[GGA-PBEsol] MgCu3In2 [P-3m1]: lowest optical phonon at the zone centre (negative if imaginary) = 56.54 cm⁻¹
[LDA] NiAs-type MgSe [P63/mmc], -1.5% (0001) biaxial strain: calculated band gap = 2.23 eV; vs observed: unstrained MgSe (zinc blende, F-43m): band gap = 4.05 eV (300 K)
[PET-MAD-S 1.6 (machine-learned potential)] ZrReSn2S8 [C2/m]: volume = 23.1 Å³/atom
[DD-RSH-CAM] ScInN2 [R-3m], at 6 GPa: calculated band gap = 3.35 eV